DFT results

BiSr$_2$GeS$_5$ [Cmc2$_1$, No. 36], (1 0 0) slab, BiSr2GeS5 termination above BiSr2GeS5
functional: r2SCAN+rVV10
work function: 4.64 eV

SnZrNiSe$_3$ [Cmcm, No. 63]
functional: r2SCAN+rVV10
calculated layer band gap: 0.00 eV

4H-SiC [P63mc], F on C's site next to Sc on Si's site
functional: HSE06
binding energy (positive if they attract) (F_C(+3) + Sc_Si(-1) → F_C–Sc_Si(+2)): 2.82 eV
binding energy (positive if they attract) (F_C(+2) + Sc_Si(-1) → F_C–Sc_Si(+1)): 2.56 eV
binding energy (positive if they attract) (F_C(+1) + Sc_Si(-1) → F_C–Sc_Si(0)): 1.99 eV
binding energy (positive if they attract) (F_C(0) + Sc_Si(-1) → F_C–Sc_Si(-1)): 2.06 eV

HoRh₂Si₂ [I4/mmm, no. 139], (001) surface plane, terminated by a half layer of Ho over Si
functional: r2SCAN
work function: 2.90 eV

ordered In$_{0.5}$Ga$_{0.5}$N [Pmc2$_1$, No. 26], (0 1 0) slab, InN termination above Ga
functional: r2SCAN
surface energy: 1.64 J/m²

BiCuTi [Pmma, No. 51]
functional: r2SCAN+rVV10
nearest neighbours (Cu–Cu): 2.39 Å
nearest neighbours (Ti–Cu): 2.63 Å
nearest neighbours (Cu–Bi): 2.67 Å

diopside-type MgCaGe$_2$O$_6$, Mn atom occupying a Mg lattice site (Mn$_{Mg}$)
functional: HSE06
transition level above valence band (+2/+1): 1.18 eV
transition level below conduction band (+2/+1): 3.99 eV
transition level above valence band (+1/0): 2.50 eV
transition level below conduction band (+1/0): 2.67 eV

YRh4ZnIn2 [P4/mmm], (001) surface, ending in half a plane of ZnIn over 2 Rh
functional: r2SCAN
surface energy: 1.94 J/m²

WY$_2$O$_6$ [P2$_1$2$_1$2$_1$, No. 19], Y vacancy (V$_{Y}$), 4a site at (0.02, 0.1, 0.47)
functional: r2SCAN with HSE06 band edges
unpaired electrons (charge -2): 1
unpaired electrons (charge -3): 0.00

Li3PrSb2 [P-3m1], (0001) surface, ending in half a plane of Li over Li and Sb
functional: r2SCAN
surface energy: 0.49 J/m²

CuSe2O5 [C2/c], (310) surface, ending in Se (out of SeO2) over 3 O, 2 O (out of SeO2) and Cu2Se2
functional: r2SCAN+rVV10
outer atoms move out from slab middle (Se): -0.05 Å

Mn$_3$SrTl$_4$F$_{12}$ [Im$\bar{3}$m, No. 229], (1 0 0) slab, half a plane of Tl$_4$F$_2$ termination above F
functional: r2SCAN+U
calculated gap at face: 2.61 eV

Zn$_3$Pt$_2$La [P6/mmm, No. 191], (0001) slab, 3 Zn termination above LaPt$_2$
functional: r2SCAN
work function: 4.38 eV

YScTe3 [P21/m], (10-1) surface, ending in Te over Te and Sc
functional: r2SCAN+rVV10
tensile surface stress averaged over directions: 0.4 N/m

KBr, Schottky pair, rock-salt
functional: HSE06
formation energy (far apart and fully charged): 2.01 eV

Bi$_3$SbO$_7$ [P$\bar{1}$, No. 2], W atom occupying a Sb lattice site (W$_{Sb}$), 1a site at (0, 0, 0)
functional: HSE06
transition level above valence band (+1/0): 2.63 eV
transition level below conduction band (+1/0): 0.90 eV
transition level above valence band (0/-1): 3.04 eV
transition level below conduction band (0/-1): 0.49 eV